Computed values

monoclinic HfO<sub>2</sub>(001) after amination, with bridge-bonded NH<sub>2</sub> at 3.8 nm⁻² and bridge-bonded OH at 3.8 nm⁻², F atom (in F5Mo; bonded to Mo; F-Mo 1.87 Å) of reacted MoF6 (split into F5Mo (on O) and F (on Hf)), areal coverage of 0.95 per square nanometer | r2SCAN ΔSCF on r2SCAN+rVV10 geometries (remark: its lab check passed, but had no case like this; the surface is metastable, as it has a lower form; other products may be lower; less sure, as electrons probably drifted into a level that the hole pulls down) | core-level F 1s binding energy (from the vacuum level of the adsorbate-free surface, calibrated to one measured line): 688.62 eV